We ran r2SCAN+rVV10 shifted to the HSE06 gap on C3H5Cl3MnN2 (space group C2/c, #15) and found that its threshold energy for direct absorption of 1 per micrometer is 4.84 eV, its calculated blueshift of the absorption onset from the bandgap is 0.37 eV, its threshold energy for direct absorption of 10 per micrometer is 6.46 eV, its absorption coefficient at 589 nm from direct transitions is 0.00 per μm and its η_max of an ideal 0.5 μm thick solar cell (direct transitions only) is 0.0 %.

When phase Pi (Al3Si2O7(OH)3) is calculated with r2SCAN shifted to the HSE06 gap, the threshold energy for direct absorption of 1 per micrometer is 7.98 eV, the calculated blueshift of the absorption onset from the bandgap is 0.31 eV, the threshold energy for direct absorption of 10 per micrometer is 8.90 eV, the absorption coefficient at 589 nm from direct transitions is 0.00 per μm and the η_max of an ideal 0.5 μm thick solar cell (direct transitions only) is 0.0 %.

We ran r2SCAN shifted to the HSE06 gap on NaMgHgF5 (space group C2/c, #15) and found that its threshold energy for direct absorption of 1 per micrometer is 4.83 eV, its calculated blueshift of the absorption onset from the bandgap is 0.31 eV, its threshold energy for direct absorption of 10 per micrometer is 5.64 eV, its absorption coefficient at 589 nm from direct transitions is 0.00 per μm and its η_max of an ideal 0.5 μm thick solar cell (direct transitions only) is 0.0 %.

When LiBiP2O7 (space group P2_1, #4) is calculated with r2SCAN shifted to the HSE06 gap, the threshold energy for direct absorption of 1 per micrometer is 5.90 eV, the calculated blueshift of the absorption onset from the bandgap is 0.11 eV, the threshold energy for direct absorption of 10 per micrometer is 5.97 eV, the absorption coefficient at 589 nm from direct transitions is 0.00 per μm and the η_max of an ideal 0.5 μm thick solar cell (direct transitions only) is 0.0 %.

We ran r2SCAN+U shifted to the HSE06 gap on NiPdGaF6 (space group C2/c, #15) and found that its threshold energy for direct absorption of 1 per micrometer is 3.00 eV, its calculated blueshift of the absorption onset from the bandgap is 0.03 eV, its threshold energy for direct absorption of 10 per micrometer is 5.14 eV, its absorption coefficient at 589 nm from direct transitions is 0.00 per μm and its η_max of an ideal 0.5 μm thick solar cell (direct transitions only) is 2.6 %.

When C14H9CuNO5 (space group P21) is calculated with r2SCAN+rVV10 shifted to the HSE06 gap, the threshold energy for direct absorption of 1 per micrometer is 3.86 eV, the calculated blueshift of the absorption onset from the bandgap is 0.03 eV, the threshold energy for direct absorption of 10 per micrometer is 4.49 eV, the absorption coefficient at 589 nm from direct transitions is 0.00 per μm and the η_max of an ideal 0.5 μm thick solar cell (direct transitions only) is 0.1 %.

We ran r2SCAN+rVV10 shifted to the HSE06 gap on C16H14 (space group C2/c) and found that its threshold energy for direct absorption of 1 per micrometer is 6.45 eV, its calculated blueshift of the absorption onset from the bandgap is 0.28 eV, its threshold energy for direct absorption of 10 per micrometer is 6.90 eV, its absorption coefficient at 589 nm from direct transitions is 0.00 per μm and its η_max of an ideal 0.5 μm thick solar cell (direct transitions only) is 0.0 %.

When LaAlF6 (space group R-3m, #166) is calculated with r2SCAN shifted to the HSE06 gap, the threshold energy for direct absorption of 1 per micrometer is 9.07 eV, the calculated blueshift of the absorption onset from the bandgap is 0.40 eV, the threshold energy for direct absorption of 10 per micrometer is 9.52 eV, the absorption coefficient at 589 nm from direct transitions is 0.00 per μm and the η_max of an ideal 0.5 μm thick solar cell (direct transitions only) is 0.0 %.